crystal; case; functional; remark; result
amorphous gallium-zinc oxide (1:2 Ga:Zn); "Zn atom (bonded to 3 O and 1 H; to 4 O without the defect; 1.70 Å from the defect) at interstitial H (charge -1; as H on metal; nearest metals Zn at 1.7 Å, Zn at 1.7 Å, Zn at 2.6 Å, Ga at 2.7 Å and Zn at 2.7 Å)"; HSE06 on r2SCAN geometries; "such values missed their lab check; a learned potential made the glass; usually not the lowest form at this charge"; quadrupole coupling C_Q of ⁶⁷Zn 19.1 MHz
amorphous In-Ga-Zn oxide (In:Ga:Zn = 1:4:1); "Zn atom (bonded to 3 O; to 4 O without the defect; 1.68 Å from the defect) at an O vacancy (charge 0; the missing O was bonded to 2 Ga and 1 Zn; nearest metals Ga at 1.6 Å, Zn at 1.7 Å, Ga at 2.2 Å, Ga at 2.6 Å and In at 3.3 Å)"; LAK on r2SCAN geometries; "such values missed their lab check; a learned potential made the glass; the sign means little, as η is near 1"; quadrupole coupling C_Q of ⁶⁷Zn 18.2 MHz
In-Ga-Zn oxide (amorphous, 1:1:4 metal atomic ratio); Zn atom (bonded to 4 O at 1.93 to 2.09 Å) (the lower in coupling of 2 such), pristine structure from quench run 6; LAK on r2SCAN geometries; "such values missed their lab check; a learned potential made the glass"; quadrupole coupling C_Q of ⁶⁷Zn -19.9 MHz
amorphous indium-zinc oxide (1:3 In:Zn); Zn atom (bonded to 5 O at 1.97 to 2.29 Å), pristine structure from quench run 7; LAK on r2SCAN geometries; "such values missed their lab check; a learned potential made the glass"; quadrupole coupling C_Q of ⁶⁷Zn -21.4 MHz
amorphous Ga-Zn oxide (Ga:Zn = 1:1); "Zn atom (bonded to 4 O; 2.92 Å from the defect) at an O vacancy (charge +2; the missing O was bonded to 1 Ga and 3 Zn; nearest metals Ga at 2.1 Å, Zn at 2.7 Å, Zn at 2.8 Å, Zn at 2.9 Å and Ga at 3.2 Å)"; LAK on r2SCAN geometries; "such values missed their lab check; a learned potential made the glass; includes a lasting rearrangement of the glass; the sign means little, as η is near 1"; quadrupole coupling C_Q of ⁶⁷Zn 20.2 MHz
amorphous gallium-zinc oxide (1:5 Ga:Zn); "Zn atom (bonded to 4 O; 3.67 Å from the defect) at interstitial H (charge -1; as H on metal; nearest metals Zn at 1.8 Å, Zn at 1.8 Å, Zn at 2.6 Å, Zn at 2.8 Å and Zn at 2.8 Å)"; LAK on r2SCAN geometries; "such values missed their lab check; a learned potential made the glass; usually not the lowest form at this charge"; quadrupole coupling C_Q of ⁶⁷Zn -18.5 MHz
amorphous indium-zinc oxide (2:1 In:Zn); "Zn atom (bonded to 4 O; to 5 O without the defect; 2.45 Å from the defect) at interstitial H (charge -1; as H on metal; nearest metals Zn at 1.7 Å, In at 2.0 Å, Zn at 2.5 Å, In at 3.1 Å and In at 3.3 Å)"; LAK on r2SCAN geometries; "such values missed their lab check; a learned potential made the glass; usually not the lowest form at this charge; includes a lasting rearrangement of the glass"; quadrupole coupling C_Q of ⁶⁷Zn -33.5 MHz
amorphous In-Ga-Zn oxide (In:Ga:Zn = 2:1:3); Zn atom (bonded to 4 O at 1.94 to 2.05 Å), defect-free, quenched sample 5; LAK on r2SCAN geometries; "such values missed their lab check; a learned potential made the glass"; quadrupole coupling C_Q of ⁶⁷Zn -14.1 MHz
amorphous In-Zn oxide (In:Zn = 1:5); Zn atom (bonded to 4 O at 1.94 to 2.00 Å) (the higher in coupling of 2 such), defect-free, quenched sample 3; LAK on r2SCAN geometries; "such values missed their lab check; a learned potential made the glass"; quadrupole coupling C_Q of ⁶⁷Zn 17.7 MHz
amorphous gallium-zinc oxide (2:1 Ga:Zn); "Zn atom (bonded to 5 O; 2.90 Å from the defect) at an O vacancy holding two H (charge 0; as two H on metals; the missing O was bonded to 2 Ga and 1 Zn; nearest metals Ga at 1.7 Å, Ga at 1.9 Å, Zn at 2.0 Å, Zn at 3.0 Å and Ga at 3.1 Å)"; DFT-r2SCAN; "such values missed their lab check; a learned potential made the glass"; "quadrupole coupling C_Q of ⁶⁷Zn -10.4 MHz; field-gradient asymmetry η 0.67"
In-Ga-Zn oxide (amorphous, 5:1:3 metal atomic ratio); "Zn atom (bonded to 4 O; 3.28 Å from the defect) at an O vacancy with one H 2.4 Å away (charge -1; as H on metal; the missing O was bonded to 2 In, 1 Ga and 1 Zn; the metals nearest to the vacant site are In at 1.5 Å, In at 1.8 Å, Zn at 2.6 Å, Ga at 2.9 Å and Zn at 3.7 Å)"; HSE06 on r2SCAN geometries; "such values missed their lab check; a learned potential made the glass; it may ionize in a larger cell; metals trap two of the electrons, and in HSE06 such forms are almost never as stable as charge +1; the sign means little, as η is near 1"; quadrupole coupling C_Q of ⁶⁷Zn 10.9 MHz
In-Ga-Zn oxide (amorphous, 5:1:6 metal atomic ratio); "Zn atom (bonded to 4 O; 2.80 Å from the defect) at interstitial H (charge +1; as a hydroxyl; nearest metals Zn at 2.5 Å, Zn at 2.5 Å, Zn at 2.5 Å, Zn at 2.6 Å and Zn at 2.8 Å)"; LAK on r2SCAN geometries; "such values missed their lab check; a learned potential made the glass; includes a lasting rearrangement of the glass"; quadrupole coupling C_Q of ⁶⁷Zn 25.0 MHz
amorphous In-Zn oxide (In:Zn = 1:2); "Zn atom (bonded to 5 O; 3.35 Å from the defect) at interstitial H (charge +1; as a hydroxyl; nearest metals Zn at 2.3 Å, In at 2.7 Å, Zn at 2.8 Å, In at 2.9 Å and Zn at 3.0 Å)"; DFT-r2SCAN; "such values missed their lab check; a learned potential made the glass; includes a lasting rearrangement of the glass"; "quadrupole coupling C_Q of ⁶⁷Zn -13.3 MHz; field-gradient asymmetry η 0.61"
amorphous gallium-zinc oxide (5:1 Ga:Zn); "Zn atom (bonded to 5 O; to 4 O without the defect; 3.73 Å from the defect) at an O vacancy with one H 2.9 Å away (charge -1; as H on metal; the missing O was bonded to 3 Ga; the metals nearest to the vacant site are Ga at 1.5 Å, Ga at 1.6 Å, Ga at 2.1 Å, Ga at 3.1 Å and Ga at 3.5 Å)"; HSE06 on r2SCAN geometries; "such values missed their lab check; a learned potential made the glass; metals trap two of the electrons"; quadrupole coupling C_Q of ⁶⁷Zn 12.3 MHz
In-Ga-Zn oxide (amorphous, 1:3:6 metal atomic ratio); Zn atom (bonded to 5 O at 1.98 to 2.35 Å), pristine structure from quench run 5; r2SCAN with semicore states; "such values missed their lab check; a learned potential made the glass"; quadrupole coupling C_Q of ⁶⁷Zn 34.7 MHz
In-Ga-Zn oxide (amorphous, 1:2:1 metal atomic ratio); Zn atom (bonded to 4 O at 1.93 to 1.98 Å) (the higher in coupling of 2 such), pristine structure from quench run 7; LAK on r2SCAN geometries; "such values missed their lab check; a learned potential made the glass"; quadrupole coupling C_Q of ⁶⁷Zn 10.8 MHz
amorphous indium-zinc oxide (1:1 In:Zn); "Zn atom (bonded to 4 O; 2.89 Å from the defect) at interstitial H (charge -1; as a hydroxyl; nearest metals In at 2.6 Å, Zn at 2.6 Å, In at 2.6 Å, In at 2.9 Å and Zn at 2.9 Å)"; DFT-r2SCAN; "such values missed their lab check; a learned potential made the glass; metals trap two of the electrons, and in HSE06 such forms are almost never as stable as charge +1; includes a lasting rearrangement of the glass"; "quadrupole coupling C_Q of ⁶⁷Zn 21.0 MHz; field-gradient asymmetry η 0.51"
In-Ga-Zn oxide (amorphous, 3:1:1 metal atomic ratio); "Zn atom (bonded to 3 O; to 4 O without the defect; 2.29 Å from the defect) at an O vacancy holding one H (charge -1; as H on metal; the missing O was bonded to 2 In and 2 Zn; nearest metals Zn at 1.9 Å, In at 2.2 Å, In at 2.3 Å, Zn at 2.3 Å and Zn at 3.0 Å)"; LAK on r2SCAN geometries; "such values missed their lab check; a learned potential made the glass; it may ionize in a larger cell; metals trap two of the electrons, and in HSE06 such forms are almost never as stable as charge +1"; quadrupole coupling C_Q of ⁶⁷Zn 45.6 MHz
In-Ga-Zn oxide (amorphous, 1:3:2 metal atomic ratio); "Zn atom (bonded to 5 O; 2.50 Å from the defect) at an O vacancy holding two H (charge +2; as one H on metal and a hydroxyl; the missing O was bonded to 2 Ga and 2 Zn; nearest metals Zn at 1.5 Å, Ga at 1.9 Å, Zn at 2.2 Å, Ga at 2.3 Å and Ga at 3.3 Å)"; HSE06 on r2SCAN geometries; "such values missed their lab check; a learned potential made the glass"; quadrupole coupling C_Q of ⁶⁷Zn -15.3 MHz
In-Ga-Zn oxide (amorphous, 3:2:1 metal atomic ratio); "Zn atom (bonded to 4 O; 3.18 Å from the defect) at an O vacancy holding one H (charge +1; as H on metal; the missing O was bonded to 1 In, 1 Ga and 1 Zn; nearest metals Ga at 1.7 Å, In at 2.0 Å, Zn at 3.2 Å, Ga at 3.2 Å and In at 3.7 Å)"; HSE06 on r2SCAN geometries; "such values missed their lab check; a learned potential made the glass; includes a lasting rearrangement of the glass"; quadrupole coupling C_Q of ⁶⁷Zn 24.7 MHz
In-Ga-Zn oxide (amorphous, 1:1:2 metal atomic ratio); "Zn atom (bonded to 4 O; 3.48 Å from the defect) at an O vacancy holding one H (charge -1; as H on metal; the missing O was bonded to 1 Ga and 2 Zn; nearest metals Zn at 1.6 Å, Ga at 1.7 Å, Zn at 2.1 Å, Zn at 3.2 Å and Ga at 3.3 Å)"; LAK on r2SCAN geometries; "such values missed their lab check; a learned potential made the glass; it may ionize in a larger cell; metals trap two of the electrons, and in HSE06 such forms are almost never as stable as charge +1"; quadrupole coupling C_Q of ⁶⁷Zn 14.1 MHz
amorphous In-Ga-Zn oxide (In:Ga:Zn = 2:1:2); "Zn atom (bonded to 4 O; 2.88 Å from the defect) at an O vacancy (charge +2; the missing O was bonded to 2 In and 1 Zn; nearest metals In at 2.2 Å, In at 2.3 Å, Zn at 2.5 Å, Zn at 2.9 Å and Ga at 3.5 Å)"; DFT-r2SCAN; "such values missed their lab check; a learned potential made the glass; the sign means little, as η is near 1"; "quadrupole coupling C_Q of ⁶⁷Zn 13.1 MHz; field-gradient asymmetry η 0.93"